Simulation summary

Calculations on the (100) surface of Ca3Si8P14 (P21/c) (ending in P over P, P and 2 Si) with r2SCAN meta-GGA yield a vertical relaxation of surface phosphorus (negative towards the centre of the slab) of -0.01 Å. With r2SCAN+rVV10, we obtain for the CdS (10-10) surface (P63mc) (terminated by a half layer of CdS, with CdS beneath) a vertical relaxation of surface cadmium (negative towards the centre of the slab) of -0.69 Å and a vertical relaxation of surface sulfur (negative towards the centre of the slab) of 0.14 Å. With r2SCAN meta-GGA, we obtain for the Y2Ti2Ge2N (001) surface (I4/mmm) (Y-terminated, with Ge beneath) a vertical relaxation of surface yttrium (negative towards the centre of the slab) of -0.10 Å. With r2SCAN+rVV10, we obtain for the (1110) surface of Cd5TeS4 (I-4m2) (ending in Cd5TeS4 over Cd5TeS4) a vertical relaxation of surface sulfur (negative towards the centre of the slab) of 0.09 Å and a vertical relaxation of surface tellurium (negative towards the centre of the slab) of 0.42 Å. Calculations on the B-type Gd2Si2O7 (01-1) surface (O-terminated, with O and GdO beneath) with r2SCAN meta-GGA yield a vertical relaxation of surface oxygen (negative towards the centre of the slab) of -0.02 Å. Calculations on the (101) surface of ScTi2Cu4 (I4/mmm) (ending in half a plane of Sc over Cu) with r2SCAN meta-GGA yield a vertical relaxation of surface scandium (negative towards the centre of the slab) of 0.01 Å. Calculations on the La6P5 (10-1) surface (C2/m) (La-terminated, with La4P5 beneath) with r2SCAN+rVV10 yield a vertical relaxation of surface lanthanum (negative towards the centre of the slab) of -0.07 Å. Calculations on the TlLuSe2 (0001) surface (R-3m) (terminated by a half layer of Tl, with Se beneath) with r2SCAN+rVV10 yield a vertical relaxation of surface thallium (negative towards the centre of the slab) of -0.39 Å. Calculations on the YPtSn (10-10) surface (P-62m) (Y-terminated, with Pt beneath) with r2SCAN meta-GGA yield a vertical relaxation of surface yttrium (negative towards the centre of the slab) of -0.19 Å. With r2SCAN meta-GGA, we obtain for the Sr3AlO4F (100) surface (I4/mcm) (Sr-terminated, with 2 O beneath) (remark: The ionisation energy lies outside the usual range, so it may be wrong; The electron affinity lies outside the usual range, so it may be wrong) a vertical relaxation of surface strontium (negative towards the centre of the slab) of -0.26 Å. With r2SCAN meta-GGA, we obtain for the Zr3ZnIn2 (103) surface (P4/mmm) (Zr-terminated, with ZrZnIn2 beneath) a vertical relaxation of surface zirconium (negative towards the centre of the slab) of -0.12 Å. Calculations on the tetragonal YNbO4 (001) surface (terminated by 2 O, with YNb beneath) with r2SCAN meta-GGA yield a vertical relaxation of surface oxygen (negative towards the centre of the slab) of -0.07 Å. With r2SCAN+U, we obtain for the Bi2NiMnO6 (111) surface (C2/c) (terminated by O (out of Bi2O2), with Bi2O (out of Bi2O2) and O beneath) a vertical relaxation of surface oxygen (negative towards the centre of the slab) of -0.05 Å. Calculations on the MgV3O7 (100) surface (Pnma) (Mg-terminated, with 2 O, O and 2 V beneath) with r2SCAN+U yield a vertical relaxation of surface magnesium (negative towards the centre of the slab) of -0.70 Å. With r2SCAN meta-GGA, we obtain for the MoFe2B4 (011) surface (Immm) (terminated by a half layer of Mo, with Fe beneath) a vertical relaxation of surface molybdenum (negative towards the centre of the slab) of -0.25 Å. Calculations on the Ca3Mg3In2Ga (10-10) surface (P-62m) (Ca-terminated, with In beneath) with r2SCAN meta-GGA yield a vertical relaxation of surface calcium (negative towards the centre of the slab) of -0.09 Å. Calculations on the FeAlF6 (11-20) surface (R-3) (F-terminated, with F, F and FeAl beneath) with r2SCAN+U yield a vertical relaxation of surface fluorine (negative towards the centre of the slab) of 0.25 Å. With r2SCAN meta-GGA, we obtain for the Y4In2O (010) surface (P21/m) (terminated by a half layer of Y, with Y2In2O beneath) a vertical relaxation of surface yttrium (negative towards the centre of the slab) of -0.27 Å. Calculations on the MgHg2S3 (100) surface (Cmc21) (HgS-terminated, with MgS beneath) with r2SCAN+rVV10 yield a vertical relaxation of surface sulfur (negative towards the centre of the slab) of 0.11 Å and a vertical relaxation of surface mercury (negative towards the centre of the slab) of -0.44 Å. Calculations on the (001) surface of D022 NbPd3 (I4/mmm) (ending in half a plane of Pd over NbPd) with r2SCAN meta-GGA yield a vertical relaxation of surface palladium (negative towards the centre of the slab) of -0.23 Å. Calculations on the Zr5Sb3P (10-10) surface (P63/mcm) (Sb-terminated, with Zr beneath) with r2SCAN meta-GGA yield a vertical relaxation of surface antimony (negative towards the centre of the slab) of 0.12 Å. With r2SCAN+rVV10, we obtain for the (010) surface of K2PdP2 (Cmcm) (ending in K over 2 P) (remark: The ionisation energy lies outside the usual range, so it may be wrong) a vertical relaxation of surface potassium (negative towards the centre of the slab) of -0.07 Å. With r2SCAN meta-GGA, we obtain for the RuIrPdPt (100) surface (P4mm) (terminated by a half layer of RuPd, with IrPt beneath) a vertical relaxation of surface ruthenium (negative towards the centre of the slab) of -0.19 Å and a vertical relaxation of surface palladium (negative towards the centre of the slab) of -0.10 Å. With r2SCAN meta-GGA, we obtain for the HoRu2SiC (112) surface (Cmcm) (Ru-terminated, with Si beneath) a vertical relaxation of surface ruthenium (negative towards the centre of the slab) of -0.10 Å.